## C40 TaSi2(0001), 8.8 Å thick
PBEsol results
work function: 4.28 eV
experimental value: TaSi2 (P6222): work function 4.71 eV (298 K)